Computed values

MoHg2O2F4 (C2, No. 5)
functional: r²SCAN+rVV10
chain binding energy: 224 meV/Å
chain binding energy excluding the van der Waals correction: 147 meV/Å